First-principles data

formula & symmetry & case & method & remark & result \\
\hline
Y$_8$RuCu$_2$ & - & (110) surface slab, about 10 Å thick (on the ordered crystal's own axes), with La for the outermost Y & HSE & - & magnetic moment 0.15 μB per atom \\
tetragonal La$_4$YSe$_5$ & I4/m, #87 & (001) slab, 11.9 Å film & r²SCAN & - & mean NN distance 2.941 Å; distance between the top and bottom atomic planes of the slab 9.504 Å; closest atom–atom distance 2.816 Å \\
rhombohedral Mg$_2$InN & R$\bar{3}$m, #166 & (11$\bar{2}$0) slab, 8.0 Å film & TM & - & E$_{vac}$ − E$_F$ 3.89 eV \\
orthorhombic Ti$_6$VRh$_5$ & Cmmm, #65 & (010) slab, 6.4 Å film & r2SCAN+SOC & doubtful: it includes the strain energy of another functional's geometry & surface energy γ 1.99 J/m^2 \\
CaLa4Zn5 & P4/mmm & (110) surface, 10.4 Å film & r2SCAN+rVV10 & - & E$_{vac}$ − E$_F$ 3.00 eV \\
MgZnS2 & Pmc21 & (010) surface, 20.3 Å film & mBEEF & doubtful: it includes the strain energy of another functional's geometry & surface energy γ 0.60 J/m^2 \\
tetragonal BaBiS$_2$F & P4/nmm, #129 & (100) slab, 8.4 Å film & HSE & - & EA 3.85 eV \\
SrCuAs & - & (11$\bar{2}$0) surface slab, about 8 Å thick (on the ordered crystal's own axes), with P for the outermost As & TM & - & EA 2.86 eV \\
TaNb3Pt12 & Fmm2 & - & PET-OMat-S (machine-learned potential) & - & E$_{form}$ -0.68 eV/atom \\
trigonal CsLiTiF$_6$ & P312, #149 & - & r²SCAN & - & E$_{form}$ -3.53 eV/atom \\
orthorhombic ordered ScSBr$_{0.5}$I$_{0.5}$ & Pmm2, #25 & isolated sheet, 1 layer & rVV10 & - & cleavage energy E$_{cl}$ 0.28 J/m^2 \\
rhombohedral YTl$_2$InBr$_6$ & R3, #146 & substitutional Pb on the Tl site (site 2 of 2), 1 in 6 & DSH & - & calculated energy separation between the highest filled and lowest empty states 1.958 eV; total magnetization of the cell 1 Bohr magnetons; maximum local spin moment 0.255 Bohr magnetons \\